{"compound": "Na2Li3RuO4", "space_group": "C2", "method": "PBEsol+SOC", "max. atomic spin moment ms [Bohr magnetons]": 2.110, "maximum on-site orbital magnetic moment (absolute value) [Bohr magnetons]": 0.082}
{"compound": "In3AlP3As", "space_group": "R3m", "method": "optB88-vdW", "calculated largest Eg near the Fermi energy [eV]": 0.487, "calculated highest occupied to lowest unoccupied eigenvalue gap [eV]": 0.487}
{"compound": "RhZnSn", "space_group": "F-43m", "system": "(110) slab, d_slab = 6.4 Å", "method": "PBEsol", "vacuum work function [eV]": 4.49}
{"compound": "ZrCu4Al", "space_group": "F-43m", "method": "HSE06", "formation energy [eV atom⁻¹]": -0.17}
{"compound": "Au8Sn", "space_group": "I4/mmm", "system": "(110) slab, d_slab = 12.5 Å", "method": "WC", "remark": "doubtful: it includes the strain energy of another functional's geometry", "surface energy σ [J m⁻²]": 1.12}
{"compound": "Ca2Pd2Cu", "space_group": "Immm", "method": "MS-PBEl", "density of states within about 0.4 eV of the Fermi energy [states/eV per atom]": 0.350}
{"compound": "V6Mo2Mn", "space_group": "C2/m", "system": "(010) slab, d_slab = 8.5 Å", "method": "PBEsol", "density of states within about 0.2 eV of the Fermi energy [states/eV per atom]": 1.083}
{"compound": "NiVO4", "space_group": "Imma", "system": "Ti-on-vanadium substitution (Ti_{V}), 1 out of 6", "method": "r²SCAN+rVV10", "remark": "doubtful: the moment doesn't fit the electron count, so bands are partly filled on this k-mesh", "total spin magnetic moment of the cell [Bohr magnetons]": 5.342, "max. atomic spin moment ms [Bohr magnetons]": 0.832}
{"compound": "HfGe", "space_group": "Fm-3m", "method": "PBEsol", "volume per atom [Å³/atom]": 19.4}
{"compound": "SrCa2Zn2", "space_group": "I4/mmm", "method": "PBEsol", "formation energy [eV atom⁻¹]": -0.08}
{"compound": "Ba4AgAuO6", "space_group": "Cmcm", "method": "HSE06", "remark": "doubtful: it includes the strain energy of another functional's geometry", "formation energy [eV atom⁻¹]": -1.88}
{"compound": "rhombohedral Al6Ge5", "space_group": "No. 167", "system": "Cl substitutional on Al, 1 in 24", "method": "MACE-MPA-0 (machine-learned potential)", "substitution energy E_sub [eV]": -0.30}
{"compound": "Ni7Cu2", "space_group": "P-31m", "system": "neutral Cu vacancy defect (Vac_{Cu}), Ni-rich limit, 27-atom supercell", "method": "PBEsol", "E_f [eV]": 1.72}
{"compound": "Mn4FeNi5", "space_group": "C2/m", "method": "GAM", "remark": "doubtful: it includes the strain energy of another functional's geometry", "formation energy [eV atom⁻¹]": -0.15}
{"compound": "Y6RuSb2", "space_group": "P-62m", "system": "neutral Y vacancy defect (Vac_{Y}) (11-fold site), relative to the pure elements, supercell of 27 atoms", "method": "r2SCAN", "E_f [eV]": 1.73}
{"compound": "BaIn4Bi2", "space_group": "P4_2/mnm", "system": "(001) slab, d_slab = 8.0 Å", "method": "LDA", "vacuum work function [eV]": 3.54}
{"compound": "NaAg2SbBr6", "space_group": "R3", "system": "neutral Br vacancy defect (Vac_{Br}) (site 1 of 2), 30-atom supercell", "method": "PBEsol+SOC", "total spin magnetic moment of the cell [Bohr magnetons]": 0.997, "max. atomic spin moment ms [Bohr magnetons]": 0.326, "maximum on-site orbital magnetic moment (absolute value) [Bohr magnetons]": 0.038}
{"compound": "NiAgCu2", "space_group": "R-3m", "system": "(11-20) slab, d_slab = 5.2 Å", "method": "EAM (force field)", "surface energy σ [J m⁻²]": 1.42}
{"compound": "HfZrSn2S8", "space_group": "C2/m", "system": "neutral Hf on the Sn site (Hf_{Sn}), relative to the pure elements, supercell of 24 atoms", "method": "PBEsol", "E_f [eV]": -3.65}
{"compound": "NbV2Ga2", "system": "(001)-oriented film, approximately 10 Å in thickness, {110}-oriented with respect to the parent tetragonal axes", "method": "HSE06", "remark": "doubtful", "vacuum work function [eV]": 3.19}
{"compound": "Nb4MoCN4", "space_group": "P3m1", "system": "neutral Nb vacancy defect (Vac_{Nb}) (site 4 of 4), relative to the pure elements, supercell of 40 atoms", "method": "LDA", "remark": "doubtful: it includes the strain energy of another functional's geometry", "E_f [eV]": 4.43}
{"compound": "Cs3Au2I", "space_group": "P4/mmm", "system": "neutral Au vacancy defect (Vac_{Au}), 24-atom supercell", "method": "DD-RSH-CAM", "calculated highest occupied to lowest unoccupied eigenvalue gap [eV]": 0.000}
{"compound": "Sc6Sn2O", "space_group": "Fm-3m", "system": "(111) slab, d_slab = 5.1 Å", "method": "r2SCAN", "surface energy σ [J m⁻²]": 1.18}
{"compound": "Ca4Mg3", "space_group": "R-3", "method": "HSE06", "density of states within about 0.4 eV of the Fermi energy [states/eV per atom]": 0.712}